First-principles data

compound, symmetry, theory, formation energy [eV/atom]
Cs₂CaCdP₂, "P4̄m2, #115", N12, -0.48